Relaxed structures from a DFT study of the reaction O-H* + AlH3(NMe3) → O-AlH2(NMe3)* + H2 (first ligand exchange) on hydroxylated α-Al2O3(0001), with 15.3 bridging OH per nm²

They can include metastable forms, forms that only their symmetry keeps from distorting, and reference structures, such as a clean host or a free molecule. Many lattices were held, and may come from another functional. Learned potentials proposed many of the starting structures, and made any amorphous part.

A slab (50 Al, 3 C, 31 H, 1 N and 84 O atoms), relaxed in r2SCAN+rVV10 with the first 35 atoms held:
169
Lattice="12.5758 0 0 -6.2879 10.891 0 0 0 25" pbc="T T F"
Al 0.001 0 6
Al 8.085 1.556 6
Al 3.594 3.112 6
Al -0.897 4.668 6
Al 7.187 6.224 6
Al 2.696 7.78 6
Al -1.796 9.335 6
O 11.002 0.59 6.137
O 1.299 1.069 6.137
O 3.871 1.453 6.137
O 6.511 2.146 6.137
O 9.383 2.625 6.137
O -0.621 3.009 6.137
O 2.019 3.702 6.137
O 4.892 4.181 6.137
O 7.464 4.565 6.137
O -2.472 5.258 6.137
O 0.401 5.737 6.137
O 2.972 6.121 6.137
O 5.612 6.814 6.137
O -4.091 7.293 6.137
O -1.519 7.677 6.137
O 1.121 8.369 6.137
O 3.994 8.848 6.137
O 6.565 9.233 6.137
O -3.37 9.925 6.137
O -0.498 10.404 6.137
O 2.074 10.789 6.137
Al 5.391 1.038 7.002
Al 0.899 2.594 7.002
Al 8.984 4.149 7.002
Al 4.492 5.705 7.002
Al 0.001 7.261 7.002
Al -4.491 8.817 7.002
Al 3.594 10.373 7.002
Al 2.695 0.519 7.278
Al 10.78 2.074 7.278
Al 6.289 3.631 7.277
Al 1.798 5.189 7.279
Al -2.695 6.742 7.277
Al 5.389 8.298 7.28
Al 0.901 9.854 7.278
O 4.277 0.068 8.279
O 6.788 0.56 8.275
O 9.599 0.931 8.275
O -0.213 1.622 8.276
O 2.297 2.118 8.279
O 5.108 2.489 8.28
O 7.868 3.178 8.279
O 10.378 3.671 8.272
O 0.619 4.045 8.279
O 3.379 4.733 8.277
O 5.889 5.223 8.276
O 8.699 5.599 8.276
O -1.115 6.29 8.277
O 1.398 6.785 8.28
O 4.207 7.153 8.278
O 6.973 7.847 8.275
O -3.091 8.339 8.275
O -0.282 8.711 8.278
O 2.476 9.399 8.282
O 4.991 9.892 8.275
O -4.772 10.268 8.277
Al 0.001 0 9.149
Al 8.09 1.553 9.148
Al 3.595 3.114 9.145
Al -0.902 4.664 9.145
Al 7.186 6.224 9.145
Al -1.794 9.335 9.145
Al 2.697 7.779 9.169
Al 5.391 1.037 9.604
Al 0.898 2.597 9.609
Al 8.978 4.151 9.605
Al 4.491 5.711 9.605
Al -0.003 7.262 9.603
Al -4.493 8.817 9.605
Al 3.592 10.364 9.61
O -0.633 3.229 10.44
O 5.808 6.705 10.446
O 8.36 0.123 10.456
O 11.188 0.477 10.458
O 1.116 0.967 10.464
O 3.867 1.673 10.458
O 6.695 2.033 10.463
O 9.194 2.52 10.459
O 2.217 3.6 10.472
O 4.7 4.078 10.475
O 7.461 4.79 10.461
O -2.289 5.142 10.462
O 0.205 5.635 10.459
O 2.963 6.328 10.458
O 8.306 7.187 10.457
O -1.517 7.902 10.462
O 1.297 8.237 10.488
O 3.797 8.733 10.46
O 6.567 9.462 10.455
O -3.182 9.811 10.461
O -0.679 10.299 10.46
Al 2.695 0.508 11.386
Al 10.78 2.071 11.376
Al 6.296 3.628 11.381
Al 1.773 5.21 11.37
Al -2.689 6.736 11.382
Al 5.39 8.309 11.379
Al 0.911 9.849 11.375
Al 12.557 0.023 11.72
Al 8.064 1.582 11.716
Al 3.572 3.1 11.705
Al -0.916 4.674 11.713
Al 7.168 6.254 11.706
Al -1.813 9.35 11.706
Al 2.658 7.75 11.771
O 0.639 4.182 12.502
O 4.257 7.37 12.517
O 6.952 0.442 12.616
H 4.821 0.605 12.635
O 9.605 1.107 12.559
O -0.421 1.548 12.614
O 2.448 1.999 12.607
H 0.328 2.171 12.618
O 5.119 2.648 12.553
O 7.654 3.105 12.621
O -2.04 3.552 12.604
H 4.109 5.149 12.564
O 6.009 5.128 12.58
O 8.702 5.767 12.563
O -1.311 6.201 12.613
H -0.541 6.796 12.629
O 6.774 7.771 12.613
O -2.932 8.217 12.605
H 7.528 8.386 12.642
O -0.276 8.901 12.594
O 2.278 9.326 12.602
O 5.135 9.798 12.587
H 3.064 9.903 12.609
O -4.763 10.435 12.56
O -2.214 10.872 12.62
H 8.404 3.726 12.651
O 3.265 4.651 12.679
O 1.687 6.572 12.734
H 7.407 0.154 13.414
H -1.64 3.263 13.43
H 4.483 7.166 13.43
H -2.523 7.931 13.426
H -0.199 9.352 13.438
H 5.453 9.463 13.429
H 9.788 1.363 13.463
H 2.813 1.731 13.454
H 5.301 2.859 13.47
H 0.825 4.238 13.461
H 6.324 4.885 13.455
H 8.853 6.044 13.467
H -4.601 10.679 13.472
Al 2.425 5.74 14.136
H -0.103 7.516 14.543
H 1.98 8.751 14.662
H 1.595 4.492 14.786
H 3.875 6.095 14.789
H -0.315 6.033 15.479
C 0.105 7.04 15.5
C 2.143 8.308 15.647
N 1.561 6.957 15.679
H 3.219 8.232 15.818
H -0.355 7.613 16.318
H 1.699 8.938 16.432
H 1.409 5.334 17.001
C 1.862 6.326 16.971
H 2.944 6.223 17.075
H 1.471 6.935 17.797

A slab (50 Al, 3 C, 31 H, 1 N and 84 O atoms), relaxed in r2SCAN+rVV10 with the first 35 atoms held:
169
Lattice="12.5758 0 0 -6.2879 10.891 0 0 0 25" pbc="T T F"
Al 0.001 0 6
Al 8.085 1.556 6
Al 3.594 3.112 6
Al -0.897 4.668 6
Al 7.187 6.224 6
Al 2.696 7.78 6
Al -1.796 9.335 6
O 11.002 0.59 6.137
O 1.299 1.069 6.137
O 3.871 1.453 6.137
O 6.511 2.146 6.137
O 9.383 2.625 6.137
O -0.621 3.009 6.137
O 2.019 3.702 6.137
O 4.892 4.181 6.137
O 7.464 4.565 6.137
O -2.472 5.258 6.137
O 0.401 5.737 6.137
O 2.972 6.121 6.137
O 5.612 6.814 6.137
O -4.091 7.293 6.137
O -1.519 7.677 6.137
O 1.121 8.369 6.137
O 3.994 8.848 6.137
O 6.565 9.233 6.137
O -3.37 9.925 6.137
O -0.498 10.404 6.137
O 2.074 10.789 6.137
Al 5.391 1.038 7.002
Al 0.899 2.594 7.002
Al 8.984 4.149 7.002
Al 4.492 5.705 7.002
Al 0.001 7.261 7.002
Al -4.491 8.817 7.002
Al 3.594 10.373 7.002
Al 2.696 0.52 7.277
Al 10.78 2.077 7.28
Al 6.287 3.63 7.278
Al 1.796 5.186 7.278
Al -2.692 6.742 7.279
Al 5.39 8.299 7.277
Al 0.898 9.854 7.279
O 4.277 0.062 8.276
O 6.789 0.556 8.275
O 9.599 0.933 8.278
O -0.217 1.624 8.277
O 2.296 2.113 8.269
O 5.107 2.484 8.269
O 7.866 3.182 8.286
O 10.378 3.672 8.278
O 0.612 4.043 8.273
O 3.378 4.737 8.273
O 5.891 5.234 8.275
O 8.696 5.598 8.283
O -1.114 6.289 8.279
O 1.398 6.782 8.273
O 4.212 7.159 8.278
O 6.967 7.847 8.284
O -3.095 8.337 8.277
O -0.281 8.71 8.274
O 2.485 9.402 8.283
O 4.991 9.894 8.28
O -4.773 10.267 8.275
Al 0.004 0.005 9.144
Al 3.592 3.109 9.145
Al 7.184 6.225 9.146
Al 2.694 7.775 9.144
Al 8.086 1.551 9.15
Al -0.895 4.667 9.154
Al -1.79 9.33 9.151
Al 5.38 1.031 9.602
Al 0.898 2.601 9.608
Al 8.977 4.154 9.61
Al 4.479 5.705 9.606
Al 0.003 7.255 9.611
Al -4.485 8.823 9.602
Al 3.592 10.374 9.611
O 3.868 1.677 10.448
O 2.204 3.591 10.444
O 4.719 4.073 10.423
O 1.31 8.267 10.45
O 8.364 0.123 10.465
O 11.185 0.482 10.465
O 1.111 0.966 10.458
O 6.693 2.023 10.455
O 9.189 2.525 10.467
O -0.624 3.233 10.462
O 7.438 4.796 10.481
O -2.288 5.146 10.462
O 0.219 5.627 10.466
O 2.973 6.362 10.452
O 5.781 6.702 10.493
O 8.295 7.185 10.458
O -1.519 7.901 10.456
O 3.818 8.739 10.486
O 6.57 9.465 10.453
O -3.184 9.813 10.465
O -0.682 10.296 10.46
Al 6.258 3.599 11.344
Al 2.703 0.525 11.385
Al 10.777 2.081 11.387
Al 1.823 5.177 11.425
Al -2.683 6.743 11.376
Al 5.413 8.315 11.361
Al 0.903 9.853 11.387
Al -0.018 0.036 11.709
Al 8.055 1.588 11.724
Al 3.561 3.151 11.711
Al -0.907 4.691 11.722
Al 7.175 6.259 11.713
Al 2.655 7.775 11.7
Al -1.813 9.361 11.721
O 3.212 4.679 12.533
O 8.705 5.761 12.547
O 6.94 0.445 12.597
O 9.594 1.115 12.571
O -0.43 1.543 12.626
O 2.446 1.993 12.592
O 5.112 2.697 12.554
O 7.639 3.143 12.6
O -2.049 3.563 12.603
H 8.412 3.737 12.591
O 0.616 4.207 12.581
O -1.327 6.211 12.622
O 1.54 6.67 12.597
O 6.781 7.792 12.598
O -2.943 8.221 12.597
H 7.533 8.413 12.61
O -0.27 8.882 12.556
O 2.291 9.304 12.62
O 5.134 9.774 12.59
H 3.023 9.947 12.624
O -4.776 10.436 12.567
O -2.22 10.879 12.62
H 4.811 0.616 12.661
H 0.32 2.166 12.658
O 6 5.201 12.717
H -0.559 6.812 12.651
O 4.22 7.3 12.691
H 2.84 1.763 13.439
H -1.648 3.284 13.432
H 6.501 4.726 13.399
H -2.557 7.935 13.429
H 4.179 7.911 13.439
H 5.545 9.541 13.426
H 7.289 0.186 13.454
H 9.766 1.376 13.477
H 5.132 3.075 13.458
H 0.822 4.485 13.476
H 8.946 5.923 13.459
H 1.934 6.47 13.477
H -0.083 9.086 13.472
H -4.598 10.743 13.457
Al 4.241 5.5 13.712
H 4.754 4.184 14.621
H 3.035 6.197 14.643
H 7.412 6.636 14.719
H 6.018 8.426 14.82
H 6.99 5.075 15.493
H 4.349 8.301 15.49
C 6.915 6.164 15.568
N 5.503 6.548 15.554
C 5.397 8.005 15.613
H 7.41 6.483 16.5
H 5.75 8.398 16.58
H 4.895 4.896 16.687
C 4.84 5.983 16.735
H 3.79 6.276 16.728
H 5.323 6.344 17.656

A slab (50 Al, 3 C, 31 H, 1 N and 84 O atoms), relaxed in r2SCAN+rVV10 with the first 35 atoms held:
169
Lattice="12.5758 0 0 -6.2879 10.891 0 0 0 25" pbc="T T F"
Al 0.001 0 6
Al 8.085 1.556 6
Al 3.594 3.112 6
Al -0.897 4.668 6
Al 7.187 6.224 6
Al 2.696 7.78 6
Al -1.796 9.335 6
O 11.002 0.59 6.137
O 1.299 1.069 6.137
O 3.871 1.453 6.137
O 6.511 2.146 6.137
O 9.383 2.625 6.137
O -0.621 3.009 6.137
O 2.019 3.702 6.137
O 4.892 4.181 6.137
O 7.464 4.565 6.137
O -2.472 5.258 6.137
O 0.401 5.737 6.137
O 2.972 6.121 6.137
O 5.612 6.814 6.137
O -4.091 7.293 6.137
O -1.519 7.677 6.137
O 1.121 8.369 6.137
O 3.994 8.848 6.137
O 6.565 9.233 6.137
O -3.37 9.925 6.137
O -0.498 10.404 6.137
O 2.074 10.789 6.137
Al 5.391 1.038 7.002
Al 0.899 2.594 7.002
Al 8.984 4.149 7.002
Al 4.492 5.705 7.002
Al 0.001 7.261 7.002
Al -4.491 8.817 7.002
Al 3.594 10.373 7.002
Al 2.696 0.519 7.278
Al 10.78 2.075 7.279
Al 6.288 3.63 7.278
Al 1.797 5.188 7.28
Al -2.693 6.742 7.277
Al 5.388 8.3 7.279
Al 0.9 9.854 7.278
O 4.278 0.063 8.277
O 6.788 0.56 8.276
O 9.598 0.935 8.278
O -0.215 1.624 8.277
O 2.296 2.115 8.275
O 5.106 2.488 8.278
O 7.867 3.18 8.282
O 10.378 3.671 8.275
O 0.617 4.044 8.277
O 3.378 4.734 8.28
O 5.888 5.226 8.279
O 8.697 5.599 8.277
O -1.111 6.286 8.277
O 1.403 6.78 8.279
O 4.206 7.153 8.283
O 6.968 7.847 8.277
O -3.094 8.337 8.271
O -0.279 8.708 8.273
O 2.48 9.405 8.276
O 4.992 9.897 8.275
O -4.772 10.268 8.275
Al 0.002 0.004 9.149
Al 3.59 3.111 9.146
Al -0.895 4.665 9.149
Al 7.183 6.224 9.141
Al -1.79 9.327 9.144
Al 8.087 1.554 9.153
Al 2.695 7.786 9.16
Al 5.39 1.029 9.603
Al 0.898 2.6 9.611
Al 8.979 4.15 9.605
Al 4.481 5.705 9.607
Al 0.01 7.255 9.608
Al -4.492 8.822 9.598
Al 3.592 10.377 9.608
O 8.301 7.186 10.449
O -1.523 7.891 10.444
O 6.569 9.468 10.449
O 8.362 0.126 10.462
O 11.187 0.485 10.464
O 1.114 0.964 10.46
O 3.867 1.664 10.452
O 6.694 2.032 10.46
O 9.189 2.526 10.468
O -0.63 3.233 10.452
O 2.205 3.586 10.47
O 4.7 4.073 10.467
O 7.454 4.795 10.468
O -2.29 5.144 10.459
O 0.221 5.631 10.473
O 2.976 6.326 10.49
O 5.793 6.708 10.468
O 1.321 8.25 10.456
O 3.806 8.747 10.456
O -3.182 9.803 10.458
O -0.68 10.29 10.456
Al 2.697 0.494 11.379
Al 10.777 2.08 11.386
Al 6.28 3.626 11.362
Al -2.694 6.736 11.367
Al 5.396 8.34 11.373
Al 0.914 9.841 11.38
Al 1.803 5.189 11.452
Al -0.016 0.039 11.722
Al 8.055 1.581 11.726
Al 3.555 3.081 11.704
Al -0.91 4.685 11.711
Al 7.18 6.266 11.697
Al 2.696 7.76 11.739
Al -1.808 9.345 11.71
O 5.12 2.658 12.54
H -0.606 6.893 12.504
O -0.262 8.87 12.52
O 6.936 0.438 12.6
H 4.842 0.567 12.633
O 9.598 1.119 12.569
O -0.424 1.558 12.621
O 2.441 1.957 12.599
H 0.319 2.189 12.642
O 7.636 3.123 12.62
O -2.046 3.571 12.605
H 8.397 3.732 12.642
O 0.617 4.2 12.56
O 5.987 5.171 12.612
O 8.697 5.766 12.564
O -1.308 6.225 12.602
O 4.272 7.432 12.606
O 6.791 7.786 12.599
O -2.931 8.212 12.598
H 7.545 8.402 12.622
O 2.287 9.306 12.615
O 5.142 9.808 12.592
H 3.047 9.916 12.638
O -4.766 10.418 12.554
O -2.214 10.861 12.616
O 3.159 4.556 12.668
H 3.989 5.039 12.725
H 4.679 6.561 12.676
O 1.635 6.653 12.686
H 7.294 0.118 13.433
H 2.831 1.682 13.433
H -1.644 3.295 13.434
H 6.39 4.866 13.433
H -2.528 7.934 13.426
H 5.498 9.428 13.401
H 9.779 1.371 13.475
H 5.325 2.805 13.463
H 0.753 4.422 13.495
H 8.862 6.065 13.46
H -0.069 8.877 13.465
H -4.593 10.669 13.462
Al 1.256 6.696 14.368
H 3.803 8.499 14.573
H 4.451 6.261 14.656
H 0.352 7.93 14.891
H 0.833 5.258 14.968
H 3.456 5.04 15.488
C 3.881 6.043 15.557
C 3.345 8.4 15.555
H 2.531 9.121 15.648
N 2.789 7.033 15.678
H 4.085 8.57 16.347
H 4.544 6.113 16.429
C 2.161 6.886 17.01
H 1.792 5.867 17.125
H 1.324 7.582 17.091
H 2.899 7.104 17.79

A slab (50 Al, 3 C, 31 H, 1 N and 84 O atoms), relaxed in r2SCAN+rVV10 with the first 35 atoms held:
169
Lattice="12.5758 0 0 -6.2879 10.891 0 0 0 25" pbc="T T F"
Al 0.001 0 6
Al 8.085 1.556 6
Al 3.594 3.112 6
Al -0.897 4.668 6
Al 7.187 6.224 6
Al 2.696 7.78 6
Al -1.796 9.335 6
O 11.002 0.59 6.137
O 1.299 1.069 6.137
O 3.871 1.453 6.137
O 6.511 2.146 6.137
O 9.383 2.625 6.137
O -0.621 3.009 6.137
O 2.019 3.702 6.137
O 4.892 4.181 6.137
O 7.464 4.565 6.137
O -2.472 5.258 6.137
O 0.401 5.737 6.137
O 2.972 6.121 6.137
O 5.612 6.814 6.137
O -4.091 7.293 6.137
O -1.519 7.677 6.137
O 1.121 8.369 6.137
O 3.994 8.848 6.137
O 6.565 9.233 6.137
O -3.37 9.925 6.137
O -0.498 10.404 6.137
O 2.074 10.788 6.137
Al 5.39 1.038 7.002
Al 0.899 2.594 7.002
Al 8.984 4.149 7.002
Al 4.492 5.705 7.002
Al 0.001 7.261 7.002
Al -4.49 8.817 7.002
Al 3.594 10.373 7.002
Al 2.695 0.519 7.279
Al 10.78 2.074 7.278
Al 6.29 3.631 7.277
Al 1.798 5.189 7.279
Al -2.694 6.742 7.277
Al 5.389 8.298 7.28
Al 0.9 9.854 7.279
O 4.277 0.068 8.279
O 6.787 0.56 8.275
O 9.599 0.931 8.275
O -0.213 1.622 8.276
O 2.297 2.118 8.279
O 5.108 2.489 8.28
O 7.868 3.178 8.279
O 10.378 3.671 8.272
O 0.618 4.045 8.279
O 3.379 4.733 8.277
O 5.889 5.223 8.275
O 8.699 5.599 8.276
O -1.115 6.29 8.277
O 1.398 6.784 8.28
O 4.207 7.153 8.279
O 6.973 7.847 8.275
O -3.091 8.339 8.275
O -0.282 8.711 8.278
O 2.475 9.399 8.283
O 4.991 9.893 8.275
O -4.772 10.268 8.277
Al 0.001 0 9.149
Al 8.089 1.553 9.147
Al 3.596 3.114 9.145
Al -0.902 4.663 9.145
Al 7.186 6.224 9.145
Al -1.794 9.334 9.146
Al 2.697 7.779 9.169
Al 5.391 1.037 9.605
Al 0.898 2.597 9.61
Al 8.978 4.15 9.605
Al 4.491 5.711 9.604
Al -0.003 7.262 9.603
Al -4.493 8.817 9.605
Al 3.592 10.364 9.61
O -0.634 3.229 10.439
O 5.808 6.705 10.446
O 8.36 0.123 10.456
O 11.188 0.477 10.458
O 1.116 0.968 10.464
O 3.867 1.673 10.459
O 6.695 2.033 10.463
O 9.194 2.52 10.459
O 2.217 3.599 10.472
O 4.7 4.078 10.475
O 7.461 4.789 10.461
O -2.289 5.142 10.462
O 0.205 5.634 10.458
O 2.963 6.328 10.458
O 8.306 7.187 10.457
O -1.517 7.902 10.462
O 1.297 8.238 10.488
O 3.797 8.733 10.46
O 6.567 9.462 10.455
O -3.183 9.811 10.462
O -0.679 10.299 10.46
Al 2.695 0.508 11.386
Al 10.78 2.07 11.375
Al 6.295 3.628 11.381
Al 1.772 5.21 11.368
Al -2.689 6.736 11.381
Al 5.39 8.308 11.38
Al 0.911 9.848 11.377
Al 12.557 0.022 11.721
Al 8.064 1.581 11.715
Al 3.572 3.101 11.706
Al -0.917 4.673 11.713
Al 7.168 6.253 11.706
Al -1.813 9.351 11.707
Al 2.657 7.751 11.771
O 0.638 4.182 12.501
O 4.256 7.367 12.516
O 6.951 0.442 12.615
H 4.821 0.604 12.636
O 9.603 1.107 12.56
O -0.421 1.548 12.614
O 2.448 2 12.607
H 0.329 2.169 12.617
O 5.118 2.649 12.554
O 7.654 3.104 12.62
O -2.039 3.55 12.605
O 6.011 5.127 12.58
H 4.106 5.155 12.563
O 8.702 5.766 12.562
O -1.311 6.201 12.611
H -0.541 6.796 12.624
O 6.774 7.771 12.613
O -2.932 8.216 12.604
H 7.528 8.385 12.642
O -0.276 8.899 12.593
O 2.278 9.325 12.604
O 5.135 9.797 12.587
H 3.063 9.903 12.613
O -4.763 10.435 12.561
O -2.215 10.872 12.62
H 8.404 3.725 12.651
O 3.265 4.653 12.68
O 1.685 6.572 12.732
H 7.403 0.156 13.415
H -1.634 3.26 13.427
H 4.478 7.177 13.433
H -2.524 7.93 13.426
H -0.196 9.342 13.441
H 5.453 9.465 13.431
H 9.779 1.373 13.463
H 2.815 1.731 13.454
H 5.298 2.864 13.47
H 0.828 4.232 13.459
H 6.328 4.884 13.454
H 8.853 6.043 13.467
H -4.602 10.681 13.472
Al 2.419 5.739 14.133
H -0.148 7.477 14.549
H 1.913 8.746 14.663
H 1.6 4.483 14.782
H 3.862 6.109 14.794
H -0.325 5.977 15.464
C 0.072 6.993 15.498
C 2.083 8.305 15.648
N 1.53 6.941 15.676
H 3.161 8.251 15.817
H -0.401 7.545 16.324
H 1.627 8.923 16.434
H 1.414 5.312 16.994
C 1.845 6.313 16.967
H 2.929 6.235 17.071
H 1.439 6.912 17.794

A slab (50 Al, 3 C, 31 H, 1 N and 84 O atoms), relaxed in r2SCAN+rVV10 with the first 35 atoms held:
169
Lattice="12.5758 0 0 -6.2879 10.891 0 0 0 25" pbc="T T F"
Al 0.001 0 6
Al 8.085 1.556 6
Al 3.594 3.112 6
Al -0.897 4.668 6
Al 7.187 6.224 6
Al 2.696 7.78 6
Al -1.796 9.335 6
O 11.002 0.59 6.137
O 1.299 1.069 6.137
O 3.871 1.453 6.137
O 6.511 2.146 6.137
O 9.383 2.625 6.137
O -0.621 3.009 6.137
O 2.019 3.702 6.137
O 4.892 4.181 6.137
O 7.464 4.565 6.137
O -2.472 5.258 6.137
O 0.401 5.737 6.137
O 2.972 6.121 6.137
O 5.612 6.814 6.137
O -4.091 7.293 6.137
O -1.519 7.677 6.137
O 1.121 8.369 6.137
O 3.994 8.848 6.137
O 6.565 9.233 6.137
O -3.37 9.925 6.137
O -0.498 10.404 6.137
O 2.074 10.789 6.137
Al 5.391 1.038 7.002
Al 0.899 2.594 7.002
Al 8.984 4.149 7.002
Al 4.492 5.705 7.002
Al 0.001 7.261 7.002
Al -4.491 8.817 7.002
Al 3.594 10.373 7.002
Al 2.696 0.52 7.279
Al 10.781 2.074 7.279
Al 6.288 3.631 7.276
Al 1.798 5.186 7.279
Al -2.693 6.743 7.278
Al 5.39 8.299 7.279
Al 0.899 9.854 7.277
O 4.277 0.067 8.278
O 6.788 0.56 8.276
O 9.6 0.932 8.277
O -0.215 1.622 8.279
O 2.296 2.116 8.28
O 5.108 2.489 8.277
O 7.87 3.178 8.277
O 10.381 3.672 8.275
O 0.618 4.042 8.278
O 3.376 4.732 8.279
O 5.888 5.226 8.275
O 8.699 5.6 8.274
O -1.114 6.29 8.277
O 1.398 6.782 8.275
O 4.206 7.153 8.28
O 6.97 7.846 8.278
O -3.092 8.339 8.276
O -0.282 8.711 8.274
O 2.48 9.402 8.275
O 4.992 9.894 8.276
O -4.774 10.268 8.278
Al 8.087 1.554 9.148
Al -0.894 4.666 9.148
Al 7.186 6.221 9.143
Al 2.693 7.78 9.149
Al -1.792 9.335 9.146
Al 0.001 0.001 9.153
Al 3.596 3.109 9.151
Al 5.389 1.04 9.607
Al 0.897 2.596 9.612
Al 8.982 4.149 9.602
Al 4.48 5.706 9.607
Al 0.003 7.256 9.607
Al -4.493 8.822 9.605
Al 3.592 10.372 9.606
O 8.362 0.122 10.459
O 11.187 0.475 10.466
O 1.111 0.968 10.468
O 3.868 1.681 10.455
O 6.699 2.036 10.461
O 9.196 2.52 10.46
O -0.629 3.229 10.455
O 2.207 3.592 10.482
O 4.702 4.081 10.463
O 7.465 4.79 10.455
O -2.291 5.147 10.458
O 0.209 5.623 10.458
O 2.956 6.33 10.465
O 5.799 6.697 10.466
O 8.304 7.188 10.453
O -1.515 7.904 10.458
O 1.309 8.262 10.454
O 3.805 8.741 10.454
O 6.566 9.458 10.461
O -3.184 9.816 10.462
O -0.68 10.301 10.461
Al 2.697 0.524 11.381
Al 10.78 2.07 11.38
Al 6.29 3.635 11.377
Al 1.791 5.172 11.417
Al -2.689 6.746 11.372
Al 5.391 8.297 11.388
Al 0.908 9.847 11.38
Al 12.552 0.013 11.727
Al 8.062 1.58 11.715
Al 3.582 3.15 11.72
Al -0.932 4.687 11.709
Al 7.187 6.249 11.703
Al 2.692 7.787 11.709
Al -1.815 9.36 11.709
O 5.13 2.656 12.541
H 4.396 6.385 12.539
O 6.95 0.436 12.61
H 4.83 0.607 12.63
O 9.601 1.101 12.565
O -0.429 1.538 12.627
O 2.476 1.995 12.631
O 7.665 3.106 12.622
O 10.523 3.553 12.602
H 8.432 3.708 12.636
O 0.587 4.213 12.569
O 6.059 5.125 12.606
O 8.718 5.768 12.557
O -1.325 6.217 12.614
O 1.515 6.681 12.552
H -0.574 6.838 12.604
O 4.231 7.343 12.576
O 6.785 7.768 12.612
O -2.939 8.226 12.599
H 7.536 8.388 12.633
O -0.279 8.888 12.577
O 2.284 9.305 12.623
O 5.125 9.766 12.59
H 3.045 9.915 12.643
O -4.765 10.441 12.566
O -2.211 10.88 12.619
H 0.321 2.159 12.652
O 3.174 4.651 12.67
H 7.375 0.155 13.425
H 2.924 1.664 13.416
H -1.637 3.271 13.422
H 6.498 4.784 13.391
H -2.527 7.933 13.416
H 5.441 9.417 13.427
H 9.77 1.383 13.464
H 5.258 2.853 13.472
H 0.727 4.439 13.497
H 8.893 6.043 13.457
H 1.537 6.553 13.501
H -0.158 9.242 13.459
H -4.611 10.717 13.47
Al 3.159 4.591 14.396
H 5.526 6.827 14.443
H 3.326 7.803 14.521
H 4.057 3.406 15.015
H 1.656 4.779 14.976
C 5.357 6.367 15.417
H 5.908 5.426 15.49
C 3.158 7.361 15.503
N 3.913 6.087 15.603
H 2.096 7.156 15.656
H 5.702 7.04 16.212
H 3.501 8.05 16.285
C 3.714 5.539 16.966
H 4.301 4.628 17.08
H 2.657 5.309 17.113
H 4.034 6.281 17.706
